First-principles data

bismuth scandate (Pm-3m), at 5 GPa / DFT-r2SCAN / computed minimum direct band gap 1.498 eV
rock salt lead(II) selenide (Fm-3m), at 1 GPa / DFT-r2SCAN / unit-cell edge length a 6.141 Å / theoretical density 8.209 g cm⁻³ / mean nearest-neighbour distance 3.070 Å / distance from lead to the closest atom in its first coordination shell 3.070 Å / longest Pb–X distance (X = first-shell neighbor) 3.070 Å / relative volume variation -1.825 % [expt.: PbSe (Fm-3m) at ambient pressure: a = 6.147 Å (300 K); PbSe (NaCl type, Fm-3m) at ambient pressure: density 8.274 g/cm³ (300 K)]
ordered MoGe0.5Si1.5 (Amm2) / SevenNet-0 (machine-learned potential) / lowest Γ-point phonon frequency excluding acoustic modes (imaginary reported as negative) 90.21 cm^-1
intermetallic Co7Cu (C2/m), -0.5% uniaxial strain along [001] / DFT-PBEsol / volume 10.6 A^3/atom